First-principles data

r2SCAN+rVV10 predicts that the etch step (*Si)SiF3 + HF(g) → *SiH + SiF4(g) (HF breaking the last Si-Si back bond; once the site has reacted with 2 F2) on (2×1) Si(100) with F on every dimer atom, one each (1.18 nm² supercell) (remark: this method missed its lab check on barriers) has an activation energy from the adsorbed state of 1.52 eV, a transition state energy with respect to the separated reactants of 1.21 eV, a reverse reaction barrier with the products still adsorbed of 3.11 eV and an effective activation energy E_a,eff (largest uphill climb from any state to a later one, desorption included) of 1.52 eV.

rev-vdW-DF2//r2SCAN+rVV10 predicts that the reaction O-H* + BuCCH → O-(BuCCH·H)* (BuCCH = 1-hexyne) on amorphous SiO₂ with 4.1 OH/nm² (surface cell area 1.45 nm²) (remark: r2SCAN+rVV10 missed its lab check on barriers; one patch of a glass that a learned potential made; the slab has a lower form) has an activation barrier from the adsorbed state of 1.40 eV and an E_TS relative to the separated reactants of 0.51 eV.